Relaxed structures from a DFT study of P on C's site at the Si core of the 30° Shockley partial in SiC (F-43m)

They can include metastable forms and reference structures, such as a clean host or a free molecule. Learned potentials proposed many of the starting structures, and made any amorphous part.

The defect in the dipole's cell (C287PSi288, charge +1), relaxed in r2SCAN:
576
Lattice="16.4965 -15.1155 0.7512 15.6266 15.1155 -0.6638 0 0 12.3218" pbc="T T T"
C 9.612 7.215 -0.271
Si 20.338 5.352 -0.167
C 20.321 7.228 -0.172
Si 11.41 7.842 -0.186
Si 22.091 7.862 -0.228
C 11.431 9.743 -0.163
C 16.851 2.198 -0.056
Si 13.271 2.822 -0.092
Si 18.612 2.835 -0.082
C 13.223 4.708 -0.142
C 18.571 4.716 -0.125
Si 15.004 5.336 -0.122
C 14.988 7.223 -0.131
Si 16.769 7.851 -0.127
C 16.774 9.737 -0.102
Si 13.232 10.369 -0.104
Si 18.552 10.362 -0.122
C 18.573 12.247 -0.07
Si 11.666 0.296 0.04
C 13.285 12.264 -0.032
Si 15.086 12.9 -0.016
C 9.974 -0.366 0.115
Si 9.987 -2.255 0.229
Si 20.609 -2.177 0.173
C 22.492 -5.374 0.319
P 24.339 -2.733 0.295
Si 24.315 -4.923 0.4
Si 8.252 -4.816 0.366
C 8.273 -2.996 0.361
C 6.463 -5.391 0.454
Si 4.71 -2.235 0.548
Si 26.408 -2.093 0.702
C 4.738 -0.339 0.659
Si 3.052 0.317 0.745
C 31.693 -0.32 0.846
Si 29.943 0.323 0.899
C 3.238 2.208 0.914
C 26.362 -0.242 0.974
Si 5.059 2.814 0.975
Si 26.529 2.902 1.139
C 5.097 4.707 1.058
C 26.545 4.769 1.17
Si 6.904 5.303 1.192
C 7.369 -0.504 1.259
C 8.786 2.14 1.317
C 24.756 2.346 1.257
C 10.527 4.694 1.33
Si 22.993 5.392 1.286
C 22.982 7.257 1.295
Si 8.719 7.828 1.26
Si 10.566 2.801 1.384
Si 21.265 2.857 1.4
C 15.902 4.71 1.426
C 21.233 4.734 1.364
Si 12.315 5.328 1.383
Si 17.676 5.341 1.416
C 12.307 7.221 1.368
C 17.658 7.224 1.408
Si 14.096 7.849 1.407
Si 19.432 7.852 1.379
C 14.111 9.741 1.436
C 19.431 9.732 1.4
Si 15.899 10.369 1.45
C 23.075 -0.272 1.505
Si 19.588 0.327 1.549
C 14.179 2.194 1.472
C 19.512 2.209 1.463
Si 15.948 2.826 1.472
C 15.943 12.26 1.513
Si 17.729 12.895 1.499
C 12.523 -0.327 1.618
C 17.838 -0.316 1.581
Si 9.002 0.264 1.571
Si 14.275 0.309 1.581
Si 24.741 0.531 1.604
C 14.404 -12.898 1.693
Si 16.19 -12.27 1.672
C 16.231 -10.381 1.731
Si 18.017 -9.757 1.743
Si 16.214 -4.719 1.738
C 16.165 -2.834 1.686
Si 12.606 -2.212 1.705
Si 17.928 -2.201 1.682
Si 12.692 -9.733 1.78
C 12.689 -7.855 1.797
C 18.028 -7.865 1.765
Si 14.463 -7.231 1.765
Si 19.813 -7.245 1.801
C 14.443 -5.348 1.752
C 19.805 -5.349 1.781
Si 10.886 -4.735 1.816
Si 21.586 -4.722 1.839
C 10.853 -2.854 1.78
C 21.509 -2.823 1.781
Si 7.36 -2.305 1.841
C 23.415 -7.899 1.922
Si 9.135 -7.246 1.897
C 9.123 -5.379 1.909
C 25.235 -5.375 1.991
Si 5.577 -4.763 2.009
C 5.591 -2.893 2.038
Si 23.215 -2.084 1.978
Si 27.045 -4.743 2.12
Si 5.8 0.27 2.115
C 27.125 -2.84 2.233
Si 28.938 -2.212 2.29
C 2.195 -0.326 2.279
Si 0.451 0.317 2.33
C 29.051 -0.318 2.426
Si 27.329 0.352 2.526
C 5.99 2.15 2.505
C 27.388 2.24 2.653
Si 25.661 5.391 2.733
Si 7.817 2.736 2.782
Si 23.89 2.957 2.826
C 7.814 4.657 2.769
C 23.876 4.804 2.815
Si 9.611 5.303 2.847
C 9.616 7.209 2.819
C 22.156 2.247 2.946
C 13.22 4.704 2.94
Si 20.339 5.356 2.912
C 14.989 7.223 2.95
C 20.322 7.233 2.908
Si 11.41 7.844 2.898
Si 22.094 7.87 2.852
C 11.427 9.745 2.921
C 11.482 2.179 2.966
C 16.853 2.199 3.023
Si 13.264 2.816 2.991
Si 18.613 2.837 2.998
C 18.572 4.718 2.955
Si 15.002 5.334 2.959
Si 16.771 7.852 2.953
C 16.78 9.74 2.978
Si 13.228 10.367 2.982
Si 18.562 10.368 2.958
C 18.605 12.259 3.009
C 15.187 -0.321 3.126
C 20.477 -0.302 3.119
Si 11.583 0.298 3.133
Si 16.937 0.314 3.107
Si 22.205 0.371 3.054
C 13.285 12.26 3.065
Si 15.079 12.898 3.073
C 17.062 -12.903 3.202
Si 18.859 -12.276 3.213
C 13.507 -2.842 3.244
Si 15.264 -2.206 3.215
C 9.79 -0.346 3.216
Si 13.539 -12.256 3.256
C 13.569 -10.371 3.304
C 18.905 -10.384 3.284
Si 20.701 -9.768 3.339
Si 15.348 -9.747 3.281
C 15.353 -7.86 3.302
Si 11.801 -7.234 3.35
Si 17.132 -7.235 3.302
C 11.784 -5.358 3.341
C 17.115 -5.347 3.287
Si 13.549 -4.723 3.293
Si 18.891 -4.721 3.305
C 18.831 -2.832 3.254
Si 9.943 -2.222 3.313
Si 20.587 -2.188 3.281
C 10.031 -7.864 3.41
C 20.72 -7.867 3.355
Si 22.514 -7.248 3.433
C 22.52 -5.332 3.399
C 24.332 -2.752 3.447
C 6.455 -5.373 3.534
Si 8.217 -4.735 3.453
Si 24.314 -4.691 3.477
C 8.179 -2.819 3.452
Si 4.772 -2.244 3.624
C 4.951 -0.35 3.715
Si 26.195 -2.172 3.751
Si 3.152 0.302 3.808
C 31.667 -0.322 3.935
Si 29.924 0.323 3.996
Si 24.78 0.531 3.963
C 3.263 2.198 3.988
Si 5.075 2.807 4.048
C 26.431 -0.309 4.053
C 5.105 4.707 4.131
Si 26.54 2.911 4.226
C 24.782 2.345 4.341
C 26.55 4.775 4.252
Si 6.907 5.311 4.267
Si 8.711 7.863 4.325
C 8.752 2.122 4.417
C 10.521 4.684 4.414
C 21.229 4.74 4.446
Si 22.99 5.397 4.373
C 12.306 7.218 4.449
C 22.981 7.26 4.375
C 14.181 2.193 4.549
C 19.506 2.212 4.544
Si 10.553 2.788 4.473
Si 21.258 2.863 4.486
C 15.903 4.71 4.506
Si 12.313 5.323 4.464
Si 17.675 5.341 4.495
C 17.658 7.223 4.488
Si 14.097 7.846 4.488
Si 19.431 7.852 4.46
C 14.112 9.737 4.516
C 19.429 9.73 4.484
Si 15.9 10.368 4.529
C 23.195 -0.269 4.591
Si 14.278 0.308 4.642
Si 19.575 0.33 4.64
Si 15.948 2.826 4.55
C 15.947 12.258 4.59
Si 17.733 12.895 4.572
C 12.53 -0.331 4.665
C 17.828 -0.315 4.666
C 14.4 -12.898 4.777
Si 16.186 -12.268 4.755
C 16.23 -10.379 4.812
Si 18.017 -9.752 4.824
C 18.031 -7.86 4.845
Si 14.463 -7.23 4.848
C 14.442 -5.347 4.835
Si 16.213 -4.719 4.82
C 10.853 -2.86 4.835
C 16.16 -2.834 4.771
C 21.566 -2.806 4.843
Si 12.605 -2.215 4.772
Si 17.921 -2.199 4.768
Si 8.929 0.257 4.823
Si 12.694 -9.73 4.862
C 12.691 -7.853 4.88
Si 19.818 -7.237 4.881
C 19.811 -5.341 4.861
Si 10.887 -4.738 4.883
Si 21.597 -4.705 4.911
Si 23.359 -2.138 4.9
C 23.417 -7.889 4.998
Si 9.134 -7.247 4.958
C 9.124 -5.383 4.955
C 25.222 -5.335 5.047
Si 5.574 -4.768 5.101
Si 7.338 -2.298 5.103
Si 27.03 -4.73 5.203
C 5.579 -2.902 5.151
C 27.068 -2.835 5.291
C 2.208 -0.324 5.324
Si 28.891 -2.208 5.36
Si 0.459 0.317 5.387
Si 5.723 0.289 5.368
C 29.014 -0.313 5.523
Si 27.261 0.342 5.612
C 5.958 2.176 5.603
C 7.342 -0.492 5.683
C 27.38 2.233 5.734
C 7.809 4.669 5.848
Si 25.655 5.393 5.812
Si 7.799 2.754 5.872
Si 23.893 2.914 5.891
C 23.878 4.783 5.889
Si 9.607 5.314 5.923
C 9.611 7.225 5.889
Si 22.09 7.863 5.933
C 11.501 2.18 6.044
C 22.155 2.234 6.012
C 13.225 4.707 6.019
C 18.569 4.718 6.036
Si 15.004 5.335 6.04
Si 20.335 5.356 5.993
C 14.99 7.222 6.03
C 20.32 7.231 5.989
Si 11.409 7.849 5.974
Si 16.77 7.85 6.034
C 11.427 9.747 5.997
Si 18.553 10.362 6.039
Si 22.247 0.355 6.095
C 16.848 2.199 6.104
Si 13.271 2.821 6.069
Si 18.608 2.837 6.079
C 16.776 9.735 6.059
Si 13.226 10.368 6.057
C 18.576 12.246 6.091
C 13.276 12.261 6.129
Si 15.078 12.898 6.146
C 15.167 -0.32 6.208
C 20.494 -0.298 6.176
Si 11.667 0.295 6.201
Si 16.924 0.315 6.188
C 17.067 -12.903 6.277
Si 13.532 -12.262 6.339
Si 18.864 -12.276 6.288
C 13.494 -2.837 6.325
C 18.846 -2.828 6.324
Si 15.253 -2.204 6.295
Si 20.616 -2.182 6.333
C 9.975 -0.366 6.276
C 13.568 -10.374 6.386
C 18.908 -10.384 6.358
Si 20.704 -9.77 6.415
Si 15.347 -9.748 6.363
C 15.354 -7.861 6.383
C 20.722 -7.869 6.434
Si 11.796 -7.23 6.431
Si 17.134 -7.235 6.382
C 11.774 -5.351 6.422
C 17.118 -5.346 6.367
Si 13.542 -4.721 6.374
Si 18.895 -4.717 6.382
Si 9.988 -2.255 6.389
C 10.021 -7.851 6.491
Si 22.515 -7.246 6.511
C 22.519 -5.333 6.478
Si 8.252 -4.815 6.527
Si 24.315 -4.686 6.548
C 8.274 -2.996 6.521
C 24.324 -2.761 6.486
C 6.463 -5.391 6.614
Si 4.712 -2.235 6.709
Si 26.155 -2.171 6.82
C 4.739 -0.339 6.82
Si 3.054 0.318 6.906
C 31.689 -0.321 7.007
C 26.306 -0.285 7.119
Si 29.936 0.32 7.061
C 3.24 2.21 7.075
Si 5.061 2.817 7.135
C 5.099 4.712 7.219
Si 26.524 2.9 7.297
C 26.544 4.769 7.33
C 7.37 -0.504 7.42
C 24.751 2.353 7.414
Si 6.905 5.312 7.35
Si 22.991 5.394 7.446
Si 8.711 7.863 7.4
C 8.786 2.141 7.477
Si 10.567 2.801 7.543
C 10.529 4.693 7.487
C 21.231 4.738 7.522
Si 12.316 5.328 7.542
C 12.308 7.222 7.526
C 22.982 7.258 7.456
Si 19.432 7.853 7.541
C 23.082 -0.3 7.638
C 14.178 2.194 7.633
C 19.509 2.211 7.621
Si 15.947 2.826 7.633
Si 21.261 2.861 7.553
C 15.902 4.711 7.588
Si 17.675 5.342 7.577
C 17.658 7.224 7.569
Si 14.097 7.848 7.567
C 14.112 9.739 7.594
C 19.432 9.732 7.561
Si 15.9 10.368 7.609
C 17.833 -0.316 7.738
Si 9.002 0.265 7.731
Si 14.274 0.309 7.742
Si 19.582 0.328 7.701
Si 24.728 0.535 7.742
C 15.945 12.258 7.669
Si 17.73 12.894 7.657
Si 16.189 -12.271 7.833
C 16.161 -2.835 7.845
Si 17.922 -2.2 7.836
C 12.522 -0.328 7.779
C 14.404 -12.901 7.855
C 16.231 -10.381 7.892
Si 18.018 -9.756 7.903
Si 12.69 -9.734 7.94
C 18.03 -7.864 7.926
Si 14.462 -7.231 7.926
C 14.442 -5.348 7.913
C 19.807 -5.346 7.94
Si 16.213 -4.72 7.897
C 10.853 -2.854 7.942
C 21.546 -2.819 7.914
Si 12.605 -2.212 7.866
Si 23.323 -2.152 7.906
C 12.689 -7.856 7.958
Si 19.817 -7.241 7.96
Si 10.886 -4.735 7.977
Si 21.59 -4.713 7.984
Si 7.361 -2.305 8.002
C 23.417 -7.889 8.08
Si 9.134 -7.245 8.057
C 9.123 -5.378 8.07
C 25.223 -5.334 8.124
Si 5.577 -4.763 8.17
C 5.592 -2.893 8.199
Si 27.031 -4.729 8.276
Si 5.801 0.27 8.275
C 27.07 -2.833 8.357
Si 28.896 -2.214 8.426
C 2.195 -0.326 8.438
Si 0.451 0.317 8.488
C 29.032 -0.32 8.58
Si 27.3 0.33 8.667
C 5.99 2.15 8.665
C 27.378 2.228 8.807
Si 7.817 2.737 8.941
C 7.815 4.657 8.926
Si 25.659 5.391 8.891
Si 23.886 2.958 8.98
C 23.874 4.805 8.974
Si 9.611 5.303 8.998
C 9.617 7.208 8.959
Si 22.094 7.869 9.013
C 11.483 2.179 9.127
C 22.153 2.244 9.089
C 13.22 4.704 9.1
C 18.572 4.718 9.116
Si 15.002 5.335 9.121
Si 20.34 5.355 9.073
C 14.989 7.223 9.11
C 20.323 7.233 9.069
Si 11.41 7.846 9.052
Si 16.771 7.852 9.114
C 11.427 9.748 9.075
C 16.78 9.74 9.139
Si 13.228 10.368 9.134
Si 18.562 10.368 9.119
Si 22.194 0.368 9.167
C 16.853 2.199 9.184
Si 13.264 2.816 9.152
Si 18.613 2.836 9.158
C 13.284 12.262 9.2
C 18.605 12.259 9.169
Si 15.077 12.898 9.221
C 15.187 -0.321 9.287
C 20.468 -0.303 9.265
Si 11.583 0.298 9.294
Si 16.936 0.314 9.267
C 17.063 -12.904 9.362
Si 13.532 -12.262 9.413
Si 18.859 -12.277 9.373
C 18.905 -10.385 9.444
Si 15.346 -9.749 9.441
C 17.114 -5.349 9.447
C 13.507 -2.842 9.405
C 18.828 -2.833 9.398
Si 15.263 -2.206 9.375
Si 20.582 -2.188 9.392
C 9.79 -0.346 9.377
C 13.566 -10.374 9.464
Si 20.701 -9.768 9.499
C 15.352 -7.861 9.462
C 20.72 -7.868 9.515
Si 11.801 -7.234 9.51
Si 17.131 -7.237 9.461
C 11.784 -5.358 9.502
Si 13.549 -4.724 9.454
Si 18.89 -4.722 9.46
C 24.322 -2.746 9.517
Si 9.943 -2.222 9.475
C 10.03 -7.863 9.57
Si 22.514 -7.249 9.59
C 22.518 -5.333 9.556
Si 8.217 -4.735 9.614
Si 24.31 -4.688 9.616
C 8.18 -2.819 9.614
C 6.456 -5.373 9.696
Si 4.772 -2.244 9.785
Si 26.19 -2.171 9.892
C 4.951 -0.351 9.876
Si 3.152 0.301 9.968
C 31.663 -0.322 10.09
Si 29.919 0.324 10.146
Si 24.77 0.54 10.101
C 3.262 2.196 10.148
C 26.415 -0.309 10.218
Si 5.074 2.803 10.208
C 5.103 4.702 10.291
Si 26.536 2.912 10.379
C 26.549 4.776 10.41
Si 6.906 5.303 10.426
C 24.777 2.347 10.499
Si 22.991 5.395 10.534
C 22.981 7.258 10.537
Si 8.72 7.83 10.467
C 8.751 2.122 10.577
Si 10.553 2.788 10.632
Si 21.261 2.856 10.642
C 10.519 4.685 10.571
C 21.232 4.734 10.606
Si 12.312 5.323 10.623
C 12.304 7.219 10.607
C 17.657 7.223 10.65
Si 14.095 7.847 10.647
Si 19.431 7.851 10.621
C 19.429 9.729 10.645
C 23.156 -0.222 10.711
C 14.181 2.193 10.711
C 19.508 2.209 10.704
Si 15.95 2.826 10.712
C 15.903 4.71 10.668
Si 17.676 5.341 10.657
C 14.111 9.74 10.674
Si 15.9 10.369 10.688
C 15.945 12.259 10.745
Si 17.732 12.895 10.73
Si 23.218 -2.059 10.809
C 12.53 -0.33 10.827
C 17.83 -0.317 10.826
Si 14.279 0.308 10.804
Si 19.576 0.327 10.794
C 14.398 -12.898 10.934
Si 16.184 -12.269 10.913
C 16.163 -2.835 10.93
Si 12.606 -2.215 10.933
Si 17.925 -2.201 10.923
C 16.228 -10.38 10.972
Si 18.014 -9.754 10.984
Si 12.693 -9.731 11.022
C 12.69 -7.853 11.041
C 18.028 -7.863 11.006
Si 14.463 -7.23 11.008
Si 19.814 -7.242 11.04
C 14.443 -5.347 10.996
C 19.808 -5.345 11.021
Si 10.887 -4.738 11.044
Si 16.213 -4.72 10.98
C 10.854 -2.859 10.996
C 21.518 -2.81 10.971
Si 8.929 0.256 10.984
Si 9.134 -7.248 11.119
C 9.124 -5.383 11.116
Si 21.59 -4.717 11.058
C 23.416 -7.899 11.158
C 25.236 -5.375 11.186
Si 5.574 -4.769 11.262
C 5.579 -2.902 11.312
Si 7.338 -2.298 11.264
Si 27.043 -4.738 11.362
C 27.113 -2.832 11.434
Si 28.926 -2.207 11.498
C 2.207 -0.324 11.483
Si 0.458 0.316 11.544
Si 5.722 0.287 11.529
C 29.02 -0.311 11.678
C 7.341 -0.492 11.844
Si 27.274 0.365 11.758
C 5.957 2.174 11.764
C 27.383 2.246 11.889
Si 7.798 2.75 12.033
C 7.808 4.664 12.01
Si 25.655 5.392 11.973
Si 23.895 2.91 12.055
C 23.88 4.779 12.052
Si 9.608 5.306 12.084
C 11.499 2.181 12.205
C 22.157 2.232 12.177
C 20.493 -0.299 12.339
Si 22.239 0.357 12.262
C 17.064 -12.905 12.436
Si 18.861 -12.28 12.448
C 15.171 -0.32 12.37
Si 16.928 0.313 12.35
Si 13.535 -12.257 12.496
C 13.569 -10.372 12.546
C 18.903 -10.39 12.519
Si 15.348 -9.747 12.523
C 15.354 -7.86 12.543
Si 17.133 -7.235 12.543
C 17.118 -5.347 12.528
Si 13.543 -4.721 12.535
Si 18.895 -4.719 12.544
C 13.497 -2.837 12.487
C 18.847 -2.83 12.485
Si 15.257 -2.205 12.456
Si 20.698 -9.782 12.576
C 20.709 -7.885 12.595
Si 11.796 -7.23 12.592
C 11.775 -5.351 12.583
C 10.022 -7.852 12.652
Si 22.496 -7.284 12.672
